First-principles data

r²SCAN-D4/SMD//B3LYP-D4 predicts that hydrolysis of the Si–N bond in the silicon nitride cluster model Si(NH2)2F-NHSiH3 by water in aqueous solution (1 further explicit water, in pure water, associative path) (remark: this method missed its lab check; ωB97M-V's Si-N barriers are far below those from measured etch rates) has a ΔG‡(25 °C, largest rise from reactants or any earlier minimum) of 60.5 kJ/mol and a base-10 logarithm of the per-bond Eyring rate (s⁻¹) in neat water at 25 °C of 2.2.
transition-state theory on rev-vdW-DF2//r²SCAN+rVV10 predicts that the reaction Mo(cht)(CO)3 → Mo(cht)(CO)2* + CO* (Mo(cht)(CO)3 = tricarbonyl(cycloheptatriene)molybdenum) at a full inhibitor layer of acetylacetone (enol) (bound by Hacac → C5H7O2* + ½ H2; 2.7 per nm²) on bare (110) face of tungsten (1.48 nm² cell, gas at 10 Pa) (remark: not checked against measurements; from a constrained structure, not a true saddle; other bonds change too; the top may be a constrained point on the way into the layer; with estimated vibrations) has an Arrhenius activation energy referenced to the adsorbed state at 250 °C of 1.90 eV, a log10 of the forward rate constant from the adsorbed state (s⁻¹) at 250 °C of -8.9, a log10 of the reverse rate constant in s⁻¹ at 250 °C of -6.2 and a log10 of the reaction probability at 250 °C of -22.8.
transition-state theory on HSE06-D3(BJ)//r²SCAN+rVV10 gives the reaction O-H* + MoCl5 → O-MoCl4* + HCl at a full inhibitor layer of 1-octanethiol (bound by OctSH + OH* → C8H17S* + H2O; 4.5 per nm²) on OH-terminated amorphous Al2O3 (7.2 OH nm⁻²) (1.11 nm² cell, gas at 10 Pa) (remark: not checked against measurements; a higher saddle may lie on the way; from a constrained structure, not a true saddle; its electronic state is in doubt; one patch of a glass that a learned potential made; the slab has a lower form; with estimated vibrations) a log10 of the forward rate constant from the adsorbed state (s⁻¹) at 400 °C of -6.4.
HSE06 ΔSCF on r²SCAN+rVV10 geometries gives a surface N atom (bonded to 2 H and 2 Si; donating 2 H bonds to N; 1.4 Å below the adsorbate-free surface's top heavy atom) beside the adsorbed product of the step N-H* + WF6 → N-WF5* + HF on NH2/NH-terminated β-Si3N4(0001) with 6.0 NH2 nm⁻² and 6.0 NH nm⁻² (coverage 0.67 per nm²) (remark: its lab check passed, but had no case like this; the product may have lower forms) a N 1s BE (vs. E_vac of the adsorbate-free surface, one-point calibration to experiment) of 403.02 eV and a N 1s CLS relative to the substrate component of 2.58 eV.
rev-vdW-DF2 gives Mo((CH3)3CN)(NH2) adsorbed on Mo/N-terminated β-Mo2N(001) (remark: this method missed its lab check; the program warned about an electronic state) a ΔEf [Mo(s), CH4(g), NH3(g), H2(g) reference] of 0.86 eV.
harmonic transition-state theory on optB88-vdW//rev-vdW-DF2 gives the reaction cyclo[CH(SiCl)CHCHCHCH]* → cyclo[CH(Si)CHCHCHCH]* + Cl* on Si-terminated C49-TiSi2(021) (axes a < c < b) (remark: the same calculation in rev-vdW-DF2 missed its lab check on barriers) a 200 °C forward rate constant, log10(k/s⁻¹) of 5.5, a 300 °C forward rate constant, log10(k/s⁻¹) of 6.7, a 400 °C forward rate constant, log10(k/s⁻¹) of 7.6 and a log10(k_rev/s⁻¹) at 300 °C, per site at unit coverages of 2.5.
B3LYP-D4/C-PCM with no outer waters predicts that aqueous [TaCl5(H2O)] (octahedral, singlet) has a minimum Ta–Cl bond length of 2.307 Å, a longest Ta–Cl bond length of 2.367 Å and a d(Ta–OH2) of 2.192 Å.
r²SCAN+rVV10 gives Sr,Ta-codoped polar orthorhombic ZrO2 (Pca2₁) with 3.12% Sr and 6.25% Ta on the cation sites (stress-free, one quasi-random Zr29Ta2SrO64 cell) an average low-frequency dielectric constant at constant strain of 25.7, a static dielectric constant along the long a axis at fixed strain of 22.1, a b-axis static k value at fixed strain of 28.0 and a static k value along the polar c axis at fixed strain of 26.9.
LC-ωPBE-D3(BJ)/SMD//B3LYP-D4 with no outer waters gives the aqueous conversion of [Al(HO2)3(H2O)3] (octahedral, singlet, ligand bound by 3 O, protonated at O ×3) to [Al(HO2)2(H2O2)(OH)(H2O)2] (octahedral, singlet, ligand bound by 2 O and 1 OH, protonated at O ×3 and coordinated O) (balanced by liquid water; ligand, in any protonation state: peroxide) (remark: not checked against measurements) a ΔG° at 25 °C of 0.7 kJ/mol.
HSE06 predicts that a substitutional As impurity at the O site (As_O) in monoclinic HfO2 (in its lowest form at each charge) (remark: not checked against measurements) has a defect relaxation volume in charge state -1 at EF = E_VBM of 7.3 Å³, a ΔV_rel (q = -1, EF = EC) of 7.3 Å³, a dE_f/dε_∥ ((001) biaxial strain, tension positive, charge state -1, EF = E_VBM) of -405 meV/% and a dE_f/dε (uniaxial stress ∥ [100], tensile ε > 0, q = -1, EF = E_VBM) of -69 meV/%.
r²SCAN+rVV10 gives BCl3 adsorbed on amorphous SiO2 with 2.1 OSiMe3 and 2.1 OH per nm² (coverage 0.69 per nm², intact) (remark: distant slab atoms move, so it may depend on the cell's size; one small patch, and a learned potential made the glass; the surface is metastable, as it has a lower form; at best metastable, as a reacted form is lower in r2SCAN+rVV10) an adsorption-induced deformation energy of the surface of 0.44 eV, an adsorbate deformation energy of 1.09 eV, an interaction energy between the deformed adsorbate and the deformed surface of -2.25 eV, a ΔEc,nl on adsorption (nonlocal dispersion term) of -0.42 eV, a change in zero-point vibrational energy on adsorption of 0.03 eV and a harmonic wavenumber of the highest-frequency adsorbate mode of 804 cm-1.
PBE0-D3(BJ) gives the gas-phase reaction GeH3Ph → GeH2 + C6H6 an imaginary frequency of the transition state (absolute value) of 1127 cm-1, an interatomic distance between germanium and hydrogen in the transition state, for the bond that breaks of 1.569 Å, an interatomic distance between germanium and carbon in the transition state, for the bond that breaks of 2.191 Å and a TS C-H bond distance (bond being made) of 1.518 Å.
LAK on r²SCAN geometries predicts that an O atom (bonded to 1 In, 1 Ga and 2 Zn; 3.69 Å from the defect) at an O vacancy holding one H (charge -1; as H on metal; the missing O was bonded to 1 In, 1 Ga and 2 Zn; nearest metals Ga at 1.5 Å, Zn at 1.9 Å, Zn at 2.6 Å, In at 2.7 Å and Ga at 3.6 Å) in amorphous In-Ga-Zn-O (In:Ga:Zn = 1:3:2) (remark: such values missed their lab check; a learned potential made the glass; it may ionize in a larger cell; metals trap two of the electrons, and in HSE06 such forms are almost never as stable as charge +1; the sign means little, as η is near 1) has a ¹⁷O quadrupole coupling constant (C_Q) of 2.95 MHz.
RPBE ΔSCF on r²SCAN+rVV10 geometries gives a C atom (bonded to H, 2 C and Ru; C-C 1.43 to 1.52 Å, C-Ru 2.16 Å; one of 2 alike) of gaseous (benzene)(1,3-cyclohexadiene)ruthenium (Ru(C6H6)(chd)) (isolated molecule) (remark: its lab check passed, but lacked some of these elements) an EB(C 1s) (E_vac = 0, calibrated to one experimental line) of 289.14 eV and a shift in C 1s core ionisation energy relative to carbon attached to 4 H in CH4 gas of -1.70 eV.
r2SCAN gives one H atom captured by the Rh monovacancy in cubic RhAl (#221) (H next to 1 Rh and 4 Al) a H LVM energy (lowest of 3 modes, fixed host) of 89 meV, a H vibrational energy ħω (middle of three modes, frozen host lattice) of 89 meV and a highest of the three localised-mode energies of hydrogen (frozen host) of 215 meV.
RPBE//r²SCAN+rVV10 predicts that the reaction SiH2Cl* → SiHCl* + H* (decomposition of an adsorbed fragment; the group's H moves to a surface Si atom that is two bonds from its site, and its Si atom bonds to a surface Si atom that is two bonds from its site) at the two atoms of one dimer (Si-SiH2Cl and Si-Cl) on otherwise clean Si(001)-2×1 at ε∥ = −3.0% (2.22 nm² cell) (remark: r2SCAN+rVV10 missed its lab check on barriers; a state with two lone dangling bonds may have a lower, spin-polarized form; the saddle may be that of another motion) has an activation energy of 1.05 eV and an activation energy of the reverse reaction of 1.49 eV.
CCSD(T)//ωB97X-D3(BJ) gives the reaction ZnH(SH)(g) + e⁻ → Zn(SH)⁻(g) + H(g) (remark: not checked against measurements) a thermochemical threshold at 0 K of 1.59 eV.
PBE0-D3(BJ)//ωB97X-D3(BJ) predicts that the gas-phase dissociative electron attachment e⁻ + AlMe2(NH2) → AlMe(NH2) + CH3⁻ (remark: not checked against measurements) has a thermochemical threshold at 0 K of 3.50 eV.
HSE06 predicts that a substitutional Sn impurity at the La site (Sn_La) in hexagonal La2O3 (#164) (in its lowest form at each charge) (remark: not checked against measurements) has a lowest eigenvalue of the elastic dipole tensor in charge state -1, with the Fermi level at the VBM (positive for lattice expansion) of 1.2 eV, an intermediate principal value of the elastic dipole tensor (positive = expansive) for charge state -1, Fermi level at the VBM of 3.0 eV and a maximum principal elastic dipole, charge -1, EF − E_VBM = 0 (positive for expansion) of 3.0 eV.
PBEsol (partly with r²SCAN force constants) + T-matrix and Boltzmann transport predicts that Mg in an interstitial position (Mg_i) in cubic BAs (charge +2, no free-carrier scattering, 1e20 defects/cm³) (remark: the same calculation in r2SCAN missed its lab check on dopants that give free carriers; from a small supercell, whose images affect the defect strongly) has a lattice thermal conductivity reduction at 300 K of 87 % and a 300 K thermal resistivity rise due to defects of 5.2 m K/kW.
r2SCAN predicts that an H atom (of a hydroxyl; nearest O at 0.991 and 1.67 Å; its O has In at 2.08 Å (which has 5 O), In at 2.13 Å (6 O)) at interstitial H (charge -1; as a hydroxyl; nearest metals Ga at 2.4 Å, In at 2.6 Å, In at 2.6 Å, In at 2.6 Å and In at 2.9 Å) in amorphous In-Ga-Zn-O (In:Ga:Zn = 2:2:1) (remark: such values missed their lab check, which had only other elements; a learned potential made the glass; it may ionize in a larger cell; metals trap two of the electrons, and in HSE06 such forms are almost never as stable as charge +1) has a quadrupolar coupling C_Q(²H) of 0.207 MHz and a η (EFG) of 0.06.
DD-r²SCAN predicts that a substitutional Mn impurity at the Ge site (Mn_Ge) in rutile GeO2 (#136) (in its lowest form at each charge) (remark: not checked against measurements) has a relaxation volume of the defect with charge 0 of -0.1 Å³.
harmonic transition-state theory on rev-vdW-DF2 gives Cl loss from SiCl4* to give SiCl3* and Cl* on the Si-terminated (210) facet of TiSi (axis convention b < c < a) (remark: this method missed its lab check on barriers) a 200 °C forward rate constant, log10(k/s⁻¹) of 8.7, a 300 °C forward rate constant, log10(k/s⁻¹) of 9.4, a 400 °C forward rate constant, log10(k/s⁻¹) of 9.8, a log10(k_rev/s⁻¹) at 300 °C, per site at unit coverages of -6.1 and a log10 of the reactive uptake coefficient per gas-surface collision at T = 300 °C of -1.9.
B2GP-PLYP-D3(BJ)//ωB97X-D3(BJ) predicts that the CuCl + Cl⁻ channel of DEA to gaseous CuCl2 (remark: not checked against measurements; the double hybrid and the other functionals disagree) has a thermochemical threshold at 0 K of -1.67 eV.